Simulation summary

compound	space group	system	method	result
KRhF6	R-3, no. 148	at 10 GPa	r²SCAN	electronic density of states near the Fermi level (within about 0.2 eV) 0.462 states/eV per atom; spin polarization near the Fermi level -100 %; highest spin moment of any atom 1.077 Bohr magnetons
RbF2	I4/mmm, no. 139	-	PBEsol	electronic density of states near the Fermi level (within about 0.2 eV) 1.258 states/eV per atom; average vF 1.487 10⁵ m/s
AlNi	R-3m, no. 166	-	HISS	electronic density of states near the Fermi level (within about 0.2 eV) 0.233 states/eV per atom; average vF 10.57 10⁵ m/s
Cu3AuAl4	P4/mmm, no. 123	on the lattice of Rh3AuAl4	LDA	electronic density of states near the Fermi level (within about 0.2 eV) 0.306 states/eV per atom
ScMg2Sb	P4/mmm, no. 123	-	r²SCAN	electronic density of states near the Fermi level (within about 0.2 eV) 0.579 states/eV per atom; average vF 5.524 10⁵ m/s; isotropically averaged Drude plasma energy 5.334 eV; intraband plasma energy for polarisation parallel to the basal plane 5.550 eV; ħω_p,c 4.873 eV; ρ0λ averaged over transport directions 11.85 10⁻¹⁶ Ω m²
Ti2LiSb3	P-4m2, no. 115	-	HSE06	electronic density of states near the Fermi level (within about 0.2 eV) 0.286 states/eV per atom
SrZnPt2Sn	I-4m2, no. 119	-	r²SCAN	electronic density of states near the Fermi level (within about 0.2 eV) 0.431 states/eV per atom; isotropically averaged Drude plasma energy 5.690 eV; intraband plasma energy for polarisation parallel to the basal plane 6.026 eV; ħω_p,c 4.951 eV; ρ0λ averaged over transport directions 12.27 10⁻¹⁶ Ω m²; (ρλ)_ab 10.73 10⁻¹⁶ Ω m²
SrIn5	P6/mmm, no. 191	-	AM05	electronic density of states near the Fermi level (within about 0.2 eV) 0.483 states/eV per atom
HfIrSn	F-43m, no. 216	-	vdW-DF2	electronic density of states near the Fermi level (within about 0.2 eV) 1.441 states/eV per atom; average vF 2.382 10⁵ m/s
MnLi5	Cmmm	on the lattice of MnPt5	HSEsol	electronic density of states near the Fermi level (within about 0.2 eV) 0.372 states/eV per atom; spin polarization near the Fermi level -9.44 %; highest spin moment of any atom 4.563 Bohr magnetons
PdNi3Si4	Amm2, no. 38	+1% biaxial strain in the (100) plane	optPBE-vdW	electronic density of states near the Fermi level (within about 0.2 eV) 0.310 states/eV per atom; strain-induced change in total energy 1.641 meV/atom; ⟨σ∥⟩ (tension positive) 1.812 GPa
TaRh2Zn	I4/mmm, no. 139	-	PBEsol	electronic density of states near the Fermi level (within about 0.2 eV) 0.317 states/eV per atom; average vF 6.408 10⁵ m/s; Voigt–Reuss–Hill shear modulus 90.56 GPa; Hill-averaged Young's modulus 241.6 GPa; elastic stiffness constant C11 309.5 GPa; elastic stiffness constant C12 190.3 GPa
VPd2	Immm, no. 71	-	mBEEF	electronic density of states near the Fermi level (within about 0.2 eV) 0.798 states/eV per atom; average vF 4.095 10⁵ m/s
antiperovskite Ni3ZnC	-	+1.6% biaxial strain in the (001) plane	SCAN	electronic density of states near the Fermi level (within about 0.2 eV) 0.911 states/eV per atom
TaRh2B4	Immm, no. 71	+1.5% uniaxial strain along [001], other dimensions held	SOGGA11	electronic density of states near the Fermi level (within about 0.2 eV) 0.234 states/eV per atom; strain-induced change in total energy 3.049 meV/atom; uniaxial tensile stress (negative in compression) 6.899 GPa
MgPd5	Cmmm, no. 65	at 3 GPa	LDA	electronic density of states near the Fermi level (within about 0.2 eV) 0.985 states/eV per atom